{"formula": "(10-14) CoCl2 surface", "case": "reaction Co(OCH3)2* → Co vacancy + Co(OCH3)2(g) at a top Co atom (originally bonded to 5 Cl), 1.49 nm² cell", "xc": "RPBE//r2SCAN+rVV10", "remark": "not checked against measurements", "desorption energy (E_des) of the etch product [eV]": 1.14}